Simulation summary

compound  symmetry  system  theory  substitution energy [eV]
Co2NiSi6  No. 164  Zn on the Ni site, substitution level 1/4  GGA-PBEsol  2.77